Simulation summary

DFT (r2SCAN) run on InGaZnO4 in the amorphous state, In atom (bonded to 6 O; 3.52 Å from the defect) at an O vacancy (charge +2; the missing O was bonded to 2 In, 1 Ga and 1 Zn; nearest metals Ga at 2.2 Å, Zn at 2.4 Å, In at 2.4 Å, In at 3.0 Å and Zn at 3.4 Å) (remark: such values missed their lab check, which had only other elements; a learned potential made the glass) finished: ¹¹⁵In NQCC (C_Q) = -147 MHz, η (EFG) = 0.56